First-principles data

1. GeCl4 on clean NiAl(110), undissociated, 1.08 molecules/nm²: r2SCAN+rVV10 (remark: at best metastable, as a reacted form is lower in r2SCAN+rVV10) shortest nonbonded distance from adsorbate Cl to surface Al 3.63 Å, largest change in Ge-Cl bond length on adsorption 0.006 Å